First-principles data

| formula | system | method | remark | result |
|---|---|---|---|---|
| atomic Si on Ir(100) | - | rev-vdW-DF2 | - | net Bader charge on the adsorbate 0.86 e; work function change on adsorption (one adsorbate per 1.19 nm²) -0.16 eV; highest harmonic wavenumber of the adsorbate 293 cm-1 |
| SiHSi_ads on rhodium (100) | - | rev-vdW-DF2 | an adsorbate has partly split | net Bader charge on the adsorbate 1.51 e; work function change on adsorption (one adsorbate per 1.16 nm²) -0.11 eV; highest harmonic wavenumber of the adsorbate 2089 cm-1 |
| Sn(NMe2)4 adsorbed on bare θ-TaN(0001), ending in Ta | coverage 1.12 per nm², intact | r2SCAN+rVV10 | the surface is metastable, as it has a lower form; at best metastable, as a reacted form is lower in r2SCAN+rVV10 | net Bader charge on the adsorbate -0.07 e; work function change on adsorption -1.57 eV |
| CH2CHCH on the Si-terminated RhSi(011) surface (MnP type, axes b < a < c) with a precoverage of 10.1 Si per nm² | 1.58 nm² cell | rev-vdW-DF2 | the search may have missed a lower arrangement of the layer | net Bader charge on the adsorbate -2.47 e; work function change on adsorption -0.19 eV; highest harmonic wavenumber of the adsorbate 2967 cm-1 |
| Ru(CH3)Cl3 on Al/Ru-terminated RuAl(110) | - | rev-vdW-DF2 | - | net Bader charge on the adsorbate -1.42 e; work function change on adsorption (one adsorbate per 1.01 nm²) 0.19 eV; highest harmonic wavenumber of the adsorbate 3010 cm-1 |
| MoCl5 adsorbed on Mo(321) with an B precoverage of 16.2 nm⁻² | 1.11 nm² cell | rev-vdW-DF2 | it may split as it lands; the search may have missed a lower arrangement of the layer | net Bader charge on the adsorbate -1.25 e; work function change on adsorption 0.73 eV; highest harmonic wavenumber of the adsorbate 342 cm-1 |
| Hf(CH3)(NH2)Cp2 adsorbed on Hf/N-terminated HfN(100) | - | rev-vdW-DF2 | - | net Bader charge on the adsorbate -0.77 e; work function change on adsorption (one adsorbate per 1.54 nm²) 0.00 eV; highest harmonic wavenumber of the adsorbate 3426 cm-1 |
| NH2 adsorbed on hydroxylated monoclinic ZrO2(001), with 7.5 bridging OH per nm² | coverage 0.93 per nm², intact | r2SCAN+rVV10 | - | net Bader charge on the adsorbate -0.05 e; vacuum level shift on adsorption -0.50 eV; magnitude of the adsorbate's Hirshfeld spin moment 0.79 μB |
| SiH2I adsorbed on Si-terminated IrSi(011) (axes b < a < c) precovered with 5.1 F per nm² | 1.57 nm² cell | rev-vdW-DF2 | a bond is so stretched that an adsorbate may be little more than its pieces; an adsorbed state may be short-lived | net Bader charge on the adsorbate 1.08 e; work function change on adsorption -0.63 eV; highest harmonic wavenumber of the adsorbate 2172 cm-1 |
| SiHCl3 on the bare platinum (111) surface | coverage 0.94 per nm², intact | r2SCAN+rVV10 | at best metastable, as a reacted form is lower in r2SCAN+rVV10 | net Bader charge on the adsorbate 0.05 e; work function change on adsorption -0.77 eV |
| CH3NC(CH3)NCH2 adsorbed on Ru(10-15) with an Si precoverage of 17.7 nm⁻² | 1.35 nm² cell | rev-vdW-DF2 | an adsorbed state may be short-lived; the layer is metastable | net Bader charge on the adsorbate -1.46 e; work function change on adsorption -0.96 eV; highest harmonic wavenumber of the adsorbate 3076 cm-1 |
| cyclo[C(CHCH2)CHCHCHCH] adsorbed on Ni-terminated δ-Ni2Si(100) (axes b < a < c) precovered with 15.3 Si per nm² | 1.05 nm² cell | rev-vdW-DF2 | - | net Bader charge on the adsorbate -1.69 e; work function change on adsorption -0.30 eV; highest harmonic wavenumber of the adsorbate 3130 cm-1 |
| TiCl4 adsorbed on Al-terminated γ-TiAl(110) precovered with 17.5 Al per nm² | 1.37 nm² cell | rev-vdW-DF2 | - | net Bader charge on the adsorbate -1.28 e; work function change on adsorption 0.46 eV; highest harmonic wavenumber of the adsorbate 405 cm-1 |
| H2 adsorbed on Si-terminated PtSi(011) (axes b < a < c) precovered with 12.7 Pt per nm² | 1.58 nm² cell | rev-vdW-DF2 | the surface itself rearranges; the layer rearranges into a lower form than its reference; it may split as it lands; the layer is metastable | net Bader charge on the adsorbate 0.07 e; work function change on adsorption -0.14 eV; highest harmonic wavenumber of the adsorbate 2506 cm-1 |
| SiH2I on silicon-terminated CoSi2(111) with a pre-existing 1,4-diisopropyl-1,4-diazabutadiene (iPr-DAD) coverage of 0.7 per nm² | 1.49 nm² cell, iPr-dad: 1,4-diisopropyl-1,4-diazabutadiene | rev-vdW-DF2 | - | net Bader charge on the adsorbate -0.12 e; work function change on adsorption 0.35 eV; highest harmonic wavenumber of the adsorbate 2077 cm-1 |
| SiBr2CH3 adsorbed on the Si-terminated (10-11) surface of hexagonal MoSi2 | - | rev-vdW-DF2 | some starts fell apart, so it may be short-lived | net Bader charge on the adsorbate -0.03 e; work function change on adsorption (one adsorbate per 1.07 nm²) -0.08 eV; highest harmonic wavenumber of the adsorbate 3033 cm-1 |
| hydroxylated wurtzite ZnO(0001) (5.6 bridging OH per nm²) with adsorbed CHF3 | coverage 0.92 per nm², intact | r2SCAN+rVV10 | the slab has an unscreened polarization field; a bond of the surface opens | net Bader charge on the adsorbate -0.06 e; vacuum level shift on adsorption 0.53 eV |
| CF adsorbed on bare anatase TiO2(101) | coverage 0.86 per nm², intact | r2SCAN+rVV10 | a self-trapped state could be lower; the gap nearly closes, so it's sensitive to the cell and method; at best metastable, as a reacted form is lower in r2SCAN+rVV10; a bond of the surface opens | net Bader charge on the adsorbate 0.60 e; vacuum level shift on adsorption -0.16 eV; magnitude of the adsorbate's Hirshfeld spin moment 0.00 μB |
| CH2C adsorbed on Al-terminated NiAl(100) | - | rev-vdW-DF2 | - | net Bader charge on the adsorbate -2.45 e; work function change on adsorption (one adsorbate per 1.0 nm²) -0.03 eV; highest harmonic wavenumber of the adsorbate 2980 cm-1 |
| B2H6 adsorbed on a free monolayer of WS2 | coverage 0.72 per nm², intact | r2SCAN+rVV10 | - | net Bader charge on the adsorbate -0.01 e; vacuum level shift on adsorption -0.01 eV |
| MoO2Cl2 on the bare niobium (110) surface | coverage 0.81 per nm², intact | r2SCAN+rVV10 | partly dissociated, with a bond stretched by over 18% | net Bader charge on the adsorbate -3.18 e; work function change on adsorption -0.45 eV |
| Cu(C2H5) adsorbed on θ-CuAl2(101) (Al/Cu-terminated) | - | rev-vdW-DF2 | - | net Bader charge on the adsorbate -1.40 e; work function change on adsorption (one adsorbate per 1.41 nm²) -0.25 eV; highest harmonic wavenumber of the adsorbate 2998 cm-1 |
| PH3 adsorbed on AlN(10-10), with one OH on each top Al and one H on each top N | coverage 1.08 per nm², intact | r2SCAN+rVV10 | the surface is metastable, as it has a lower form | net Bader charge on the adsorbate 0.02 e; vacuum level shift on adsorption -0.15 eV |
| SiH3N(CH3)2 adsorbed on the I-precovered Si-terminated C54-TiSi2(111) surface (5.9 I/nm²) | 1.36 nm² cell | rev-vdW-DF2 | an adsorbed state may be short-lived; the layer has a lower arrangement that the search missed | net Bader charge on the adsorbate 0.04 e; work function change on adsorption -0.31 eV; highest harmonic wavenumber of the adsorbate 3015 cm-1 |
| NO adsorbed on the clean In0.5Ga0.5As(110) surface | coverage 0.69 per nm², intact | r2SCAN+rVV10 | the alloy is an ordered stand-in; a bond of the surface opens | net Bader charge on the adsorbate -1.51 e; vacuum level shift on adsorption 0.04 eV; magnitude of the adsorbate's Hirshfeld spin moment 0.41 μB |
| NH2 at the mono-H-terminated Ge(110) surface, one H per topmost Ge | coverage 0.74 per nm², intact | r2SCAN+rVV10 | at best metastable, as a reacted form is lower in r2SCAN+rVV10; a bond of the surface opens | net Bader charge on the adsorbate -0.50 e; vacuum level shift on adsorption -0.04 eV; magnitude of the adsorbate's Hirshfeld spin moment 0.02 μB |
| TiCpCl2 adsorbed on Si/Ti-terminated Ti5Si3(0001) | - | rev-vdW-DF2 | the program warned about an electronic state; an adsorbate's ring lies on the surface, and has nearly left its metal | net Bader charge on the adsorbate -0.99 e; work function change on adsorption (one adsorbate per 1.44 nm²) -0.22 eV; highest harmonic wavenumber of the adsorbate 3148 cm-1 |
| ZrBr2 adsorbed on Al-terminated D023-ZrAl3(110) | - | rev-vdW-DF2 | - | net Bader charge on the adsorbate -0.05 e; work function change on adsorption (one adsorbate per 1.47 nm²) 0.26 eV; highest harmonic wavenumber of the adsorbate 247 cm-1 |
| SiHCl3_ad on the Si termination of tetragonal WSi2(112) already bearing Br adatoms at an areal density of 6.4 nm⁻² | 1.24 nm² cell | rev-vdW-DF2 | the surface itself rearranges; the layer has a lower arrangement that the search missed | net Bader charge on the adsorbate -0.01 e; work function change on adsorption 0.18 eV; highest harmonic wavenumber of the adsorbate 2235 cm-1 |
| NiCp(NO) adsorbed on Ni/Si-terminated NiSi(111) precovered with 2.6 N(CH3)2 per nm² | 1.16 nm² cell | rev-vdW-DF2 | the layer rearranges into a higher form than its reference, and a lower one may exist; an adsorbed state may be short-lived | net Bader charge on the adsorbate -1.92 e; work function change on adsorption -0.08 eV; highest harmonic wavenumber of the adsorbate 3173 cm-1 |
| trisilylamine adsorbed on α-cristobalite SiO2(101) with 4.9 Si-CH3 per nm² | coverage 0.61 per nm², intact | r2SCAN+rVV10 | - | net Bader charge on the adsorbate 0.01 e; vacuum level shift on adsorption 0.05 eV |
| trisilylamine adsorbed on fluorinated rutile SnO2(110), with 4.7 terminal F and 4.7 bridging F per nm² | coverage 0.78 per nm², intact | r2SCAN+rVV10 | the gap nearly closes, so it's sensitive to the cell and method; at best metastable, as a reacted form is lower in r2SCAN+rVV10 | net Bader charge on the adsorbate 0.33 e; vacuum level shift on adsorption -1.01 eV |